Simulation summary

We ran transition-state theory on r²SCAN+rVV10 on the reaction Hf(NMe2)4 → C8H23HfN4* + H* (by C-H scission, on the surface's metal atoms; Hf(NMe2)4 = tetrakis(dimethylamido)hafnium) at a full inhibitor layer of butanethiol (bound by BuSH → C4H9S* + ½ H2; 5.6 per nm²) on clean TiN(100) (surface cell area 1.78 nm², p = 10 Pa) (remark: not checked against measurements; from a constrained structure, not a true saddle; its electronic state is in doubt; the final products' energy is unknown; the inhibitors move aside, over an unknown barrier; the reference layer relaxed to a lower form; with estimated vibrations) and found that its log10 of the net rate per site in s⁻¹ at 150 °C, for this reaction in the absence of competing ones is -65.7, its log10 of the net rate per site in s⁻¹ at 250 °C, for this reaction in the absence of competing ones is -54.6 and its log10 of the net rate per site in s⁻¹ at 350 °C, for this reaction in the absence of competing ones is -47.0.
When [Ru(C$_{2}$H$_{3}$N$_{3}$)(H$_{2}$O)$_{5}$]3+ = [Ru(C$_{2}$H$_{3}$N$_{3}$)(OH)(H$_{2}$O)$_{4}$]2+ + H+ (aqueous) (ligand, in any protonation state: 1,2,4-triazole) is calculated with PBE0-D3(BJ)/SMD//B3LYP-D4 with no outer waters and a literature proton hydration energy (remark: the same calculation in ωB97M-V/SMD missed its lab check; the method's mean absolute error on like measurements is 4.1 log units), the pK_a at 25 °C is -4.8.
We ran RPBE on the Ni vacancy on Ni/Si-terminated δ-Ni2Si(001) (unreconstructed surface, lowest-energy termination) (remark: the same calculation in r2SCAN missed its lab check on pure metals' adatoms; a lower form of the defect may exist; this ideal face wouldn't be stable in equilibrium) and found that its migration energy along [010] is 0.64 eV and its E$_{f}$ + E$_{m}$, diffusion ∥ [010], stoichiometric, 300 °C is 1.06 eV.
When a B$_{\mathrm{Si}}$-V$_{\mathrm{Si}}$ pair in fluorite-type CoSi$_{2}$ (ground-state configuration along the migration path) is calculated with RPBE (remark: a rival form or path lies close; not checked against measurements), the lowest principal elastic dipole moment (positive sign: defect expands the lattice) is -22.0 eV, the intermediate eigenvalue of the elastic dipole tensor (positive for lattice expansion) is -14.1 eV and the largest principal value of the elastic dipole tensor (positive for lattice expansion) is -5.4 eV.
When Ag at the (11-21)[1-100] symmetric tilt grain boundary in hcp Ru (substituting for Ru on the boundary plane, one solute atom per 0.84 nm²) is calculated with r2SCAN (remark: this method missed its lab check), the E$_{seg}$ relative to a substitutional site in bulk Ru (negative if bound) is -0.43 eV.
We ran RPBE//rev-vdW-DF2 on SiI* + * → I* + Si* on Mo(110), with * a surface site (remark: the saddle is mainly another motion than the bond's breaking) and found that its activation energy (E$_{a}$) relative to the adsorbed reactant state is 0.24 eV.
When an O atom (bonded to 3 In; 2.96 Å from the defect) at interstitial H (charge +1; as a hydroxyl; nearest metals In at 2.9 Å, In at 2.9 Å, In at 2.9 Å, In at 3.1 Å and In at 3.1 Å) in a-In$_{2}$O$_{3}$ is calculated with r2SCAN (remark: not checked against measurements; a learned potential made the glass; without the cell's charged background, about 0.2 eV higher per unit of positive charge; with the core hole its sign may differ), the initial-state O 1s core-level binding energy shift relative to the O average in the defect-free film is -0.32 eV and the defect-induced initial-state shift in the O 1s binding energy of the same atom is -0.06 eV.
When an isolated pair of neutral Be and W atoms (lowest electronic state found, relative to the separate atoms) is calculated with scalar-relativistic r²SCAN (remark: not checked against measurements; lacks spin-orbit coupling, which matters here), the interatomic potential at 1.3 Å is 9.891 eV, the interatomic potential at 1.4 Å is 6.394 eV, the interatomic potential at 1.5 Å is 4.045 eV, the interatomic potential at 1.6 Å is 2.464 eV, the interatomic potential at 1.8 Å is 0.483 eV and the interatomic potential at 2 Å is -0.928 eV.
When the product complex for the gas-phase ligand-exchange reaction ReCl$_{5}$ + AlH$_{3}$ → ReHCl$_{4}$ + AlH$_{2}$Cl (triplet spin state) is calculated with ωB97M-V//ωB97X-D3(BJ) (remark: not checked against measurements; strong spin-orbit coupling is left out), the 298 K enthalpy referenced to the isolated reactants is -290.3 kJ/mol.
When the O$_{2}$ interstitial in melt-quenched amorphous InGaZnO$_{4}$ (quench rate: 3 K/ps) is calculated with DD-PBE0 (remark: a learned potential made the glass; not checked against measurements, and a related check on crystals missed), the standard deviation over sites beside voids of the effective correlation energy U is 0.25 eV.
We ran ωB97M-V//ωB97X-D3(BJ) on gaseous Ru(EtCp) (name: (ethylcyclopentadienyl)ruthenium) (remark: not checked against measurements; a ground state's spin is unsure) and found that its AEA is 0.38 eV and its negative-ion vertical detachment energy is 0.35 eV.
When SiH$_{3}$Br(ads) → SiH$_{2}$Br(ads) + H(ads) on HfSi(210) is calculated with non-spin-polarized r²SCAN+rVV10//rev-vdW-DF2 in VASP (remark: the same calculation in rev-vdW-DF2 missed its lab check; these minima needn't be the lowest), the E$_{TS}$ − E$_{min}$, with min the local minimum just before the transition state is 0.168 eV and the reverse reaction barrier, E$_{b}$,rev, from the minimum reached by downhill relaxation from the TS to the product side is 0.368 eV.
We ran ωB97M-V/SMD//B3LYP-D4 on Si-O bond breaking by HF(aq) in SiO$_{2}$ modeled as a Si(OSiH$_{3}$)$_{2}$F-OSiH$_{3}$ cluster (3 additional explicit water molecules, 1 M etchant, associative mechanism) (remark: this method missed its lab check; the change with temperature is unreliable) and found that its free energy of activation ΔG$_{act}$ (80 °C, max. rise from reactants or any prior minimum) is 51.6 kJ/mol and its log10 k (Eyring, per bond, k in s⁻¹, 80 °C, 1 M etchant) is 5.2.
When an In$_{\mathrm{i}}$ center in alpha-Al$_{2}$O$_{3}$ (ground-state configuration along the migration path) is calculated with r2SCAN (remark: a rival form or path lies close; not checked against measurements), the relaxation volume ΔV$_{rel}$ of the +1 charge state, Fermi energy at the valence band edge is 28.7 Å^3 and the relaxation volume of the defect with charge +1, electron chemical potential at the CBM is 36.6 Å^3.
We ran r²SCAN with semicore states on an O atom (bonded to 1 Ga and 2 Zn at 1.81 to 2.01 Å) in amorphous gallium zinc oxide with an atomic Ga:Zn ratio of 2:1 (melt-quench model no. 2, without defects) (remark: such values missed their lab check; a learned potential made the glass) and found that its C_Q (e²qQ/h) of ¹⁷O is 3.33 MHz.
We ran PBE0-D3(BJ) on the gas-phase reaction Hf(NHtBu)4 → Hf(NHtBu)3 + NHtBu (remark: not checked against measurements) and found that its bond dissociation enthalpy, ΔH_298 is 400.4 kJ/mol and its entropy change of the reaction at 298 K and 1 bar is 203 J/(mol K).